First-principles data

CeCaNa2Br8 [P2/m] / r²SCAN+rVV10 / ΔHf -1.9 eV/atom